Q: What does r2SCAN+D3(BJ) give for Ga substituting for Zn (site 2 of 2) in CdZn2Te3 in C2221 (1 in 8)?
A: The substitution energy is 1.19 eV.

Q: What does r2SCAN+D3(BJ) give for bromine incorporated on the tellurium sublattice (site 4 of 4) in a sheet of ZrTiSe2Te2 (on 1 of 12 sublattice sites) (remark: doubtful)?
A: The work function Φ is 4.98 eV.

Q: What does r2SCAN+SOC give for a neutral Pt vacancy (site 3 of 3) in Pt3In in C2/m (32-atom cell)?
A: The near-Fermi-level density of states (DOS, window half-width ≈ 0.4 eV) is 0.564 states/eV per atom.

Q: What does DD-PBE0 give for germanium incorporated on the nitrogen sublattice (site 5 of 6) in BaN6 (barium azide) in P21/m (on 1 of 48 sublattice sites)?
A: The computed widest band gap in the vicinity of the Fermi level is 3.945 eV, the computed energy separation between the highest filled and lowest empty states is 3.945 eV, the total magnetization of the cell is 1 μB and the largest atomic spin magnetic moment is 0.655 μB.

Q: What does PET-MAD-S 1.6 (machine-learned potential) give for a (110)-oriented surface of Ba2IrAuGe in P4/nmm (6.5 Å thick film)?
A: The E_surf is 0.63 J/m2.

Q: What does r²SCAN give for a neutral Ag-on-Cu antisite in Ag5Cu2 in C2/m (35-atom cell)?
A: The near-Fermi-level density of states (DOS, window half-width ≈ 0.4 eV) is 0.275 states/eV per atom.

Q: What does r²SCAN give for neutral hydrogen in an interstitial position in Ir3PtAl4 in P4/mmm (32-site supercell)?
A: The greatest distance moved by any host atom is 0.199 Å.

Q: What does PET-OMAD-S (machine-learned potential) give for a neutral vacancy on the copper sublattice in LaCuAuGe2 in I-4m2 (25-site supercell, all Δμ = 0 relative to the elemental phases)?
A: The formation energy is 0.37 eV.